Calculated properties

LaPtGa2 (space group Cmcm), (100) surface, 8.7 Å film | r2SCAN | surface energy 1.23 J/m²